Computed values

At the LAK ΔSCF on r²SCAN geometries level, an O atom (neighbours Ga at 1.78 Å (which has 3 O), Ga at 1.90 Å (4 O), In at 2.26 Å (5 O); 2.83 Å from the defect) at an O vacancy (charge +2; the missing O was bonded to 1 In, 1 Ga and 2 Zn; nearest metals In at 2.2 Å, Ga at 2.4 Å, Zn at 2.4 Å, Zn at 2.5 Å and In at 3.6 Å) in amorphous InGaZnO4 (cooled at 270 K/ps) (remark: not checked against measurements; a learned potential made the glass; without the cell's charged background, about 0.2 eV higher per unit of positive charge) shows an O 1s chemical shift in binding energy, referenced to the average of all O sites in the defect-free film of 1.32 eV.